Calculated properties

Crystal, Space group, Method, Result
Sc6PdSn2, P-62m, r2SCAN meta-GGA, main component V_zz of the EFG tensor at Pd 16.6 ×10²¹ V/m²; EFG asymmetry parameter η at the Pd site 0.00; unsigned quadrupole coupling constant (QCC) of Pd 264 MHz; frequency of the uppermost Pd NQR line 79.3 MHz; main component V_zz of the EFG tensor at Sn 15.6 ×10²¹ V/m²; EFG asymmetry parameter η at the Sn site 0.00
ordered Cu3I0.5Br0.5O4, Fm-3m, r2SCAN meta-GGA, main component V_zz of the EFG tensor at Cu -6.19 ×10²¹ V/m²; EFG asymmetry parameter η at the Cu site 0.18; unsigned quadrupole coupling constant (QCC) of Cu 32.9 MHz; frequency of the uppermost Cu NQR line 16.6 MHz; main component V_zz of the EFG tensor at I -0.54 ×10²¹ V/m²; EFG asymmetry parameter η at the I site 0.00
C5H6N3Br, P-1, r2SCAN+rVV10, main component V_zz of the EFG tensor at Br 75.1 ×10²¹ V/m²; EFG asymmetry parameter η at the Br site 0.01; unsigned quadrupole coupling constant (QCC) of Br 560 MHz; frequency of the uppermost Br NQR line 280 MHz
BaRuPoO6, P312, r2SCAN meta-GGA, main component V_zz of the EFG tensor at Ba -10.6 ×10²¹ V/m²; EFG asymmetry parameter η at the Ba site 0.00; unsigned quadrupole coupling constant (QCC) of Ba 60.4 MHz; frequency of the uppermost Ba NQR line 30.2 MHz; main component V_zz of the EFG tensor at Ru -0.41 ×10²¹ V/m²; EFG asymmetry parameter η at the Ru site 0.00